Computed values

With r2SCAN+rVV10, we obtain for the etch step (*Ge)(*GeF)(*Si)SiF → the surface without it + SiF2(g) (SiF2 leaving, with its neighbour's F; once the site has reacted with 1 F2) on Si₀.₅Ge₀.₅(100) p(2×2), clean, with buckled (asymmetric) dimers (1.22 nm² cell) (remark: its k-points omit Γ, so the gap may be too wide; one random arrangement of the alloy) a vacuum-referenced highest occupied eigenvalue of the slab prior to the step of -5.73 eV and a vacuum-aligned LUMO level of the starting slab of -5.07 eV.
Calculations on the etch step *NH + HI(g) → I (on 1 Al) + *NH-H (HI splitting its H-I bond) on AlN(101̄0) surface with one terminal Al-F bond per top-layer Al and one terminal N-H bond per top-layer N (0.93 nm² cell) with r2SCAN+rVV10 yield a vacuum-referenced highest occupied eigenvalue of the slab prior to the step of -8.55 eV, a vacuum-aligned LUMO level of the starting slab of -3.28 eV and a dipole change Δμ per cell along the outward surface normal (TS minus starting surface) of -0.14 e Å.
Calculations on the reaction O-Ti(OEt)3* + H → O-Ti(OEt)2* + EtOH (ligand's removal by a hydrogen atom; following O-H* + Ti(OEt)4 → O-Ti(OEt)3* + EtOH; the grafted Ti is bonded to one O of the surface) on (101) surface of α-cristobalite SiO₂ with 4.9 Q³ silanols per nm² (1.63 nm² cell) with r2SCAN+rVV10 yield a position of the slab's highest filled level on the vacuum scale prior to the reaction step of -6.82 eV, an E_LUMO − E_vac of the slab before reaction of -2.28 eV and an outward dipole change Δμ per cell (TS − initial surface) of -0.08 e Å.
Calculations on the reaction N-Zr(NEtMe)3* + N2H4 → N-Zr(NEtMe)2(NHNH2)* + HNEtMe (co-reactant's ligand exchange; following N-H* + Zr(NEtMe)4 → N-Zr(NEtMe)3* + HNEtMe; the grafted Zr is bonded to one NH and one NH2 of the surface) on β-Si₃N₄(0001) with NH₂ at 6.0 × 10¹⁴ cm⁻² and NH at 6.0 × 10¹⁴ cm⁻² (1.50 nm² cell) with r2SCAN+rVV10 yield a top of the slab's occupied states referenced to vacuum after the step once any gaseous product has left of -4.30 eV, an E_LUMO of the reacted slab vs. vacuum (any gas-phase product removed) of -1.25 eV and a net change over the step in the simulation cell's out-of-plane dipole (positive outwards, initial surface to final surface, any gas-phase product removed) of -0.12 e Å.
Calculations on the etch step F2(g) → F (on a further Si and a further Si) + F (on the site's own Si), with the surface's Si-Si parted (the first reaction of F2 near the Si-Si dimer bond of (*Si)2(*SiH)SiH; biaxially strained by +2%) on Si(100)(2×1) with two H atoms per dimer (one on each Si) (1.23 nm² cell) with r2SCAN+rVV10 (remark: its k-points omit Γ, so the gap may be too wide) yield a vacuum-referenced highest occupied eigenvalue of the slab prior to the step of -5.44 eV and a vacuum-aligned LUMO level of the starting slab of -3.79 eV.